Simulation summary

According to r²SCAN+rVV10, AgBiFe2O5 in P4/mmm has a density of 7.50 g/cm^3 and an atomization energy per atom of 4.59 eV/atom.
According to DFT (PBE), HfCuSi in Pnma has a density of 9.78 g/cm^3, an energy relative to the most stable decomposition products of -41 meV atom⁻¹, an atomization energy per atom of 5.44 eV/atom and an electronic density of states at the Fermi level N(EF) of 0.44 per eV per atom.